At the DFT (r2SCAN) level, L12 CuNi3 (remark: without LO-TO splitting) shows a maximum zone-center phonon frequency (no LO-TO splitting) of 291 cm-1.
At the HSE06+SOC level, n-type carriers in TaInO3 in C2/m, No. 12 shows a S at carrier concentration 1e+18 cm⁻³ and T = 300 K of -491 uV/K, a S at carrier concentration 1e+19 cm⁻³ and T = 300 K of -295 uV/K, a S at carrier concentration 1e+20 cm⁻³ and T = 300 K of -122 uV/K and a S at carrier concentration 1e+21 cm⁻³ and T = 300 K of -48 uV/K.
At the r2SCAN+rVV10 level, Sr3CaS4 in P4/mmm (at 600 K) shows a κ_L,a of 4.7 W m⁻¹ K⁻¹, a lattice contribution to the b-axis thermal conductivity of 4.7 W m⁻¹ K⁻¹ and a c-axis phonon thermal conductivity k_ph of 3.4 W m⁻¹ K⁻¹.
At the DFT (r2SCAN) level, Al2SeO6 in Pnnm, No. 58 shows a mean longitudinal optical phonon energy of 96 meV.
At the r2SCAN+SOC level, electrons in MgCd4O5 in I4/m (remark: The undoped crystal's own electrons and holes change the coefficient by 10 μV/K or more up to 10¹⁸ per cm³ at 600 K and up to 10¹⁹ at 900 K, and the second set's often at heavier doping and lower temperature too. Those values hang on the gap, and on giving electrons and holes the same relaxation time. r2SCAN usually makes a gap too narrow. HSE06 gives these bands a gap of 1.33 eV) shows a S at carrier concentration 1e+18 cm⁻³ and T = 600 K of -327 uV/K, a S at carrier concentration 1e+19 cm⁻³ and T = 600 K of -182 uV/K and a S at carrier concentration 1e+20 cm⁻³ and T = 600 K of -57 uV/K.
At the r2SCAN+rVV10 level, AlGa2BiSe6 in C2/c, No. 15 shows a Bi rms displacement from equilibrium along a, ⟨u_a²⟩^(1/2), at 298 K of 0.187 Å, an rms displacement of Bi along the b axis at 298 K of 0.127 Å, an rms vibrational amplitude of bismuth in the c direction at 298 K of 0.123 Å, a Ga rms displacement from equilibrium along a, ⟨u_a²⟩^(1/2), at 298 K of 0.158 Å, an rms displacement of Ga along the b axis at 298 K of 0.125 Å and an rms vibrational amplitude of gallium in the c direction at 298 K of 0.130 Å.
According to DFT (r2SCAN), AgDySe2 in P212121, No. 19 has a wavenumber of the most intense infrared band of 123 cm-1, an intensity of the strongest IR band of 222 km/mol, a sum of infrared (IR) band intensities of 917 km/mol and a highest polar LO phonon frequency of 208 cm-1.
According to r2SCAN+U, Ca3Mn2Si3O12 in I41/a (at 600 K) has a frequency ω at which the normalized cumulative κ_L reaches 50% of 65 cm-1 and a frequency ω at which the normalized cumulative κ_L reaches 90% of 324 cm-1.
According to r2SCAN+SOC, holes in elpasolite Rb2NaAlF6 in Fm-3m (remark: The holes are so heavy that they may hop rather than move in bands, which the calculation assumes) has a S at carrier concentration 1e+18 cm⁻³ and T = 300 K of 838 uV/K, a S at carrier concentration 1e+19 cm⁻³ and T = 300 K of 640 uV/K, a S at carrier concentration 1e+20 cm⁻³ and T = 300 K of 441 uV/K and a S at carrier concentration 1e+21 cm⁻³ and T = 300 K of 243 uV/K.
At the HSE06+SOC level, InSrAs in Pnma, No. 62 shows a Seebeck coefficient along a at zero doping and T = 300 K of -41 uV/K, a Seebeck coefficient along a at zero doping and T = 600 K of -65 uV/K, a Seebeck coefficient along a at zero doping and T = 900 K of -76 uV/K, an intrinsic b-axis thermopower at 300 K of 29 uV/K, an intrinsic b-axis thermopower at 600 K of 55 uV/K and an intrinsic b-axis thermopower at 900 K of 68 uV/K.
At the r2SCAN+SOC level, valence-band holes in As2TeSe2 in C2/m, No. 12 (remark: The undoped crystal's own electrons and holes change the coefficient by 10 μV/K or more up to 10¹⁸ per cm³ at 600 K and up to 10¹⁹ at 900 K, and the second set's often at heavier doping and lower temperature too. Those values, of which some even have their sign reversed, hang on the gap, and on giving electrons and holes the same relaxation time. r2SCAN usually makes a gap too narrow. HSE06 gives these bands a gap of 0.91 eV) shows a S at carrier concentration 1e+18 cm⁻³ and T = 900 K of -193 uV/K, a S at carrier concentration 1e+19 cm⁻³ and T = 900 K of 369 uV/K, a S at carrier concentration 1e+20 cm⁻³ and T = 900 K of 329 uV/K and a S at carrier concentration 1e+21 cm⁻³ and T = 900 K of 156 uV/K.
According to DFT (PBEsol), Sn2IrEu in Cmcm, No. 63 has a ρ (I ∥ a) at 300 K of 18 μΩ cm, a ρ (I ∥ b) at 300 K of 71 μΩ cm and a resistivity parallel to c at 300 K of 46 μΩ cm.